Computed values

We ran SevenNet-l3i5 (machine-learned potential) on CaSrSe4 [P4/nbm] and found that its isotropic shear modulus μ (Hill approximation) is 21.01 GPa, its Hill-averaged Young's modulus is 53.49 GPa, its stiffness matrix element C11 is 65.26 GPa, its stiffness matrix element C12 is 39.69 GPa, its stiffness matrix element C13 is 21.08 GPa and its stiffness matrix element C33 is 62.34 GPa. When FeZrHf5As2 [Amm2] is calculated with PET-OMat-S (machine-learned potential), the isotropic shear modulus μ (Hill approximation) is 61.46 GPa, the Hill-averaged Young's modulus is 159.1 GPa, the highest Γ-point phonon frequency of the simulation cell is 222.1 cm^-1, the energy relative to the composition-weighted average of Zr6FeAs2 and Hf6FeAs2 in their P-62m forms is 15.34 meV per atom, the Poisson's ratio (Hill) is 0.294 and the longitudinal wave speed c_L in a polycrystal is 4.263 km s⁻¹. When Sn2ZnPdSr [P4/nmm] is calculated with MACE-MPA-0 (machine-learned potential), the isotropic shear modulus μ (Hill approximation) is 17.04 GPa, the Hill-averaged Young's modulus is 46.23 GPa, the stiffness matrix element C11 is 75.49 GPa, the stiffness matrix element C12 is 33.06 GPa, the stiffness matrix element C13 is 47.48 GPa and the stiffness matrix element C33 is 81.26 GPa. When Sn3HgCd2Ag6S6Se6 [P1] is calculated with PET-OMAD-S (machine-learned potential), the isotropic shear modulus μ (Hill approximation) is 13.32 GPa, the Hill-averaged Young's modulus is 36.76 GPa, the highest Γ-point phonon frequency of the simulation cell is 326.9 cm^-1, the energy relative to the composition-weighted average of Ag2HgSnS2Se2 and Ag2CdSnS2Se2 in their P1 forms is -0.136 meV per atom, the Poisson's ratio (Hill) is 0.380 and the longitudinal wave speed c_L in a polycrystal is 3.479 km s⁻¹. When SrRhO6At [P312] is calculated with PET-MAD-S 1.6 (machine-learned potential), the isotropic shear modulus μ (Hill approximation) is 38.20 GPa, the Hill-averaged Young's modulus is 100.7 GPa, the stiffness matrix element C11 is 194.4 GPa, the stiffness matrix element C12 is 118.1 GPa, the stiffness matrix element C13 is 54.74 GPa and the stiffness matrix element C33 is 89.97 GPa. We ran PET-OMat-S+D3(BJ) (machine-learned potential) on Bi2Sb2SeTe5 [P2/m] and found that its isotropic shear modulus μ (Hill approximation) is 17.22 GPa, its Hill-averaged Young's modulus is 45.07 GPa, its highest Γ-point phonon frequency of the simulation cell is 160.3 cm^-1, its energy relative to the composition-weighted average of Sb4SeTe5 and Bi4SeTe5 in their P2/m forms is 1.871 meV per atom and its Poisson's ratio (Hill) is 0.309. We ran EAM (force field) on Cu3NiPt [Imm2] and found that its isotropic shear modulus μ (Hill approximation) is 57.51 GPa, its Hill-averaged Young's modulus is 153.9 GPa, its Poisson's ratio (Hill) is 0.338, its longitudinal wave speed c_L in a polycrystal is 4.329 km s⁻¹, its isotropic aggregate V_S is 2.139 km s⁻¹ and its Debye characteristic temperature from elastic data is 314.6 K. We ran r2SCAN meta-GGA on Ca6SiGeO2 [Fm-3m] and found that its isotropic shear modulus μ (Hill approximation) is 55.64 GPa, its Hill-averaged Young's modulus is 130.0 GPa, its Poisson's ratio (Hill) is 0.168, its longitudinal wave speed c_L in a polycrystal is 6.859 km s⁻¹, its isotropic aggregate V_S is 4.333 km s⁻¹ and its Debye characteristic temperature from elastic data is 515.2 K.